Crystal & Space group & Theory & Incompressibility [GPa] \\
\hline
Ca$_{2}$Si$_{3}$O$_{8}$ & C2/m, #12 & MACE-MPA-0 (machine-learned potential) & 163 \\